{"formula": "Ca-Ti codoped zincblende GaN with 12.5% and 12.5% of the cations replaced, respectively", "case": "no applied stress, one SQS realization with cell contents Ga36Ca6Ti6N48", "xc": "r2SCAN", "remark": "not checked against measurements", "lattice parameter a [Å]": 4.602}
{"formula": "dissociation of adsorbed CH2CH into adsorbed C2H2 and H on Ru(10-15)", "xc": "optB88-vdW//rev-vdW-DF2", "remark": "not checked against measurements", "reaction energy relative to isolated adsorbed species, without coadsorbate interactions [eV]": -0.60}
{"formula": "vacant O site in amorphous In–Zn oxide (In:Zn = 1:2)", "case": "sample #3, 156 atoms", "xc": "r2SCAN", "remark": "a learned potential made the glass; not checked against measurements", "⟨E⟩ over all locally relaxed O sites minus E of the most stable configuration found, charge state +2 [eV]": 1.46, "σ_E over all O sites (q = +2, each only locally relaxed) [eV]": 0.63}
{"formula": "wurtzite Al0.67Sc0.33N in which Ti replaces 2.08% of the cations and C replaces 2.08% of the anions", "case": "unstressed single-domain crystal, disorder represented by a single Al31Sc16TiCN47 quasirandom cell", "xc": "PBEsol", "remark": "not checked against measurements", "stiffness matrix element C11 [GPa]": 295, "stiffness matrix element C12 [GPa]": 151, "stiffness matrix element C13 [GPa]": 133, "stiffness matrix element C33 [GPa]": 177, "stiffness matrix element C44 [GPa]": 99}
{"formula": "H-covered Si(001)-2×1", "case": "reaction SiHCl3(g) + H* → SiHCl2* + HCl(g) (exchange with a surface group; the two bonds swap partners) at a surface Ge atom next to Ge, 2.36 nm² cell", "xc": "rev-vdW-DF2//r²SCAN+rVV10", "remark": "not checked against measurements", "pre-reaction adsorption energy, negative when bound [eV]": -0.30, "overall reaction energy, from separated reactants to separated products [eV]": 0.38, "energy of reaction from isolated reactants to adsorbed products, before any product desorbs [eV]": 0.24, "desorption energy of the gaseous product [eV]": 0.13}
{"formula": "InGaZnO4 quenched into the amorphous state at 3 K ps⁻¹", "case": "In atom (bonded to 6 O at 2.12 to 2.49 Å), defect-free quenched configuration #4", "xc": "HSE06 on r²SCAN geometries", "remark": "such values missed their lab check, which had only other elements; a learned potential made the glass; the sign means little, as η is near 1", "C_Q(¹¹⁵In) [MHz]": -150}
{"formula": "beta-Si3N4", "sg": "P63/m", "case": "N on Si's site, charge -2, spin 1/2, about C1 symmetry, nucleus: Si with 4 N at 1.73 to 1.78 Å, 2.76 Å from the atom with the most spin", "xc": "r²SCAN on HSE06 geometries", "net unpaired spin inside the atomic Voronoi polyhedron [electrons]": 0.018}
{"formula": "amorphous In-Ga oxide (In:Ga = 1:1)", "case": "Ga atom (bonded to 4 O; 3.30 Å from the defect) at an O vacancy (charge 0; the missing O was bonded to 3 Ga; nearest metals Ga at 1.5 Å, Ga at 1.7 Å, Ga at 2.5 Å, In at 3.0 Å and Ga at 3.3 Å)", "xc": "r2SCAN", "remark": "not checked against measurements; a learned potential made the glass; with the core hole its sign may differ", "Ga 1s binding energy shift in the initial-state approximation, relative to the Ga mean in the pristine film [eV]": -0.11, "initial-state contribution to the Ga 1s binding energy shift, referenced to the same atom with no defect present [eV]": -0.12}
{"formula": "N(CH3)3 transfer from adsorbed AlH(N(CH3)3) to the Al-terminated Al3Ta(110) surface (leaving adsorbed AlH)", "xc": "harmonic transition-state theory on optB88-vdW//rev-vdW-DF2", "remark": "the same calculation in rev-vdW-DF2 missed its lab check on barriers", "log10 of the forward rate constant in s⁻¹ at 200 °C": 6.7, "log10 of the forward rate constant in s⁻¹ at 300 °C": 7.9, "log10 of the forward rate constant in s⁻¹ at 400 °C": 8.7, "log10 of the reverse reaction rate per site in s⁻¹ at unit coverages and 300 °C": 8.2}
{"formula": "dissociation of adsorbed SiCl(CH3)3 into adsorbed Si(CH3)3 and Cl on Mo(110)", "xc": "RPBE//rev-vdW-DF2", "remark": "not checked against measurements", "reaction energy relative to isolated adsorbed species, without coadsorbate interactions [eV]": -1.03}
{"formula": "hexafluorobutadiene adsorbed on α-cristobalite SiO2(101) with 4.9 single silanols per nm²", "case": "coverage 0.61 per nm², intact", "xc": "r²SCAN+rVV10", "remark": "this method missed its lab check", "ΔE_ads (negative means binding) [eV]": -0.57}
{"formula": "aqueous wet-etch step in which two HF together break the Mo-O bond of the MoO3 model MoO2(OH)-OMoO2OH", "case": "+3 explicit H2O, 1 M etchant in already associated form, alternative to the lowest route found, entering ligand binds the metal first", "xc": "ωB97M-V/C-PCM//B3LYP-D4", "remark": "this method missed its lab check; the metal has fewer neighbors than in many solids, so may react far more easily than its film; the metal may hold too few waters; ωB97M-V's barriers on metals are below measured ones; forms with a further bridge, which can be much lower, were left out", "ΔG‡ at 25 °C (maximum rise in G from the reactants or any prior minimum) [kJ mol⁻¹]": 43.9}
{"formula": "α-Al2O3", "case": "oxygen vacancy next to interstitial hydrogen (V_O–H_i), charge 0, spin 1/2, about C1 symmetry, nucleus: Al with 1 H at 1.65 Å and 5 O at 1.85 to 2.00 Å, 3.43 Å from the atom with the most spin", "xc": "r²SCAN on HSE06 geometries", "remark": "this charge is never the stable one; the isotropic part lacks core polarization", "²⁷Al isotropic hyperfine coupling constant [MHz]": 245, "²⁷Al anisotropic hyperfine constant b (A∥ = a + 2b) [MHz]": 11.5}
{"formula": "H3O⁺-promoted hydrolysis of the Si–N bond of the Si3N4 model cluster Si(OH)3-NHSi(OH)3 in water", "case": "associative attack at 1 molar etchant, with 3 more water molecules included explicitly", "xc": "ωB97M-V/C-PCM//B3LYP-D4", "remark": "this method missed its lab check; the change with temperature is unreliable; ωB97M-V's Si-N barriers are far below those from measured etch rates", "log10(k_Eyring/s⁻¹) per bond at 80 °C with 1 mol/L etchant": 6.4, "log10(k_Eyring/s⁻¹) per bond at 160 °C with 1 mol/L etchant": 5.5}
{"formula": "SiH* on W(110)", "case": "supercell area of 1.14 nm²", "xc": "rev-vdW-DF2", "electron work function at a surface coverage of 0.9 nm⁻² [eV]": 4.99, "average Bader charge per adsorbate at a coverage of 0.9 nm⁻² [e]": -0.29, "electron work function at a surface coverage of 2.6 nm⁻² [eV]": 4.92, "average Bader charge per adsorbate at a coverage of 2.6 nm⁻² [e]": -0.25, "electron work function at a surface coverage of 5.3 nm⁻² [eV]": 4.81, "average Bader charge per adsorbate at a coverage of 5.3 nm⁻² [e]": -0.22}
{"formula": "hydroxylated monoclinic HfO2(-111), with 2.3 terminal OH and 2.3 bridging OH per nm²", "case": "Cl atom (bonded to Hf of the surface; accepting an H bond from O) of reacted SiCl4 (split into Cl3Si (on Hf and O) and Cl (on Hf)), coverage 0.76 per nm²", "xc": "r²SCAN+rVV10", "remark": "other products may be lower", "d(Cl–Hf_surf) [Å]": 2.53, "H···acceptor distance of the hydrogen bond accepted from O [Å]": 2.13, "z coordinate relative to the highest non-hydrogen atom of the slab without adsorbate [Å]": 0.8}